Calculated properties

Formula; Space group; Functional; Cell volume per atom [A^3/atom]
SrNb2F11; Ibam; r²SCAN; 15